First-principles data

MgV2(PO4)2 (C2/c) was studied in r2SCAN+U shifted to the HSE06 gap, where its refractive index at 589 nm in a direction 11° from the a axis equals 1.74, its refractive index along the b axis at 589 nm equals 1.75 and its RI at 589 nm (38° from the c axis) equals 1.75.
Co2RuAl3 (#123) was studied in DFT-r2SCAN (remark: metallic, and in good metals electrons carry most of the heat), where its electronic contribution to the thermal conductivity at 300 K (Wiedemann–Franz law) equals 110 W/m·K, its bulk modulus divided by modulus of rigidity equals 1.44, its longitudinal acoustic velocity equals 7.19 km/s, its shear wave velocity equals 4.32 km/s, its average acoustic velocity equals 4.78 km/s, its Debye temperature θD equals 620 K and its amorphous limit of the lattice thermal conductivity equals 1.7 W/m·K.
KBr2F (#123) was studied in r2SCAN + SOC, where its SOC-induced valence-band spin splitting equals 0.00 meV, its valence-band spin-splitting strength αv equals 0.00 eV Å, its conduction-electron spin splitting equals 0.00 meV and its spin-splitting parameter α of the conduction band equals 0.00 eV Å.
Au3Bi4 (C2/m) was studied in r2SCAN+rVV10, where its worst-axis resistivity scaling figure of merit ρ0 × λ equals 15.6 ×10⁻¹⁶ Ω m².